r2SCAN+rVV10 predicts that neutral interstitial Mg in InRh4Mg5 (space group P4/mmm) (supercell size: 40 atoms, reference: pure elements) (remark: doubtful: it includes the strain energy of another functional's geometry) has a formation energy of 2.87 eV. SCAN+rVV10 gives a neutral Te vacancy in Cd3STe2 (space group Imm2) (supercell size: 30 atoms, reference: pure elements) (remark: doubtful: it includes the strain energy of another functional's geometry) a formation energy of 2.58 eV.